Within optB86b-vdW, a Mg substitutional on Zn (Mg_{Zn}) (next to 4 Au, 4 Ir and 6 Zn) in Zn3AuIr2 in No. 123 (1-in-12 replacement) (remark: doubtful: it includes the strain energy of another functional's geometry) is found to have a substitution energy of -0.6 eV.
A N substitutional on S (N_{S}) in CuY6Se3S2 in No. 12 (1-in-8 replacement) was studied in HSE06 hybrid DFT (remark: doubtful: it includes the strain energy of another functional's geometry), where its substitution energy equals 1.8 eV.
A Sb substitutional on Si (Sb_{Si}) in Ni2LiSi in No. 225 (1-in-8 replacement) was studied in AM05 (remark: doubtful: it includes the strain energy of another functional's geometry), where its substitution energy equals 1.2 eV.
A Re substitutional on Nb (Re_{Nb}) in A15 Nb3Si in No. 223 (1-in-24 replacement) was studied in DFT-LDA (remark: doubtful: it includes the strain energy of another functional's geometry), where its substitution energy equals -0.3 eV.